{"formula": "Lu2Ti2O7", "sg": "C2/m, No. 12", "case": "under uniaxial strain of +1.5% in the [001] direction", "xc": "PET-OMat-S (machine-learned potential)", "E_strain [meV per atom]": 1.273, "axial stress under uniaxial loading (tensile positive) [GPa]": 1.918}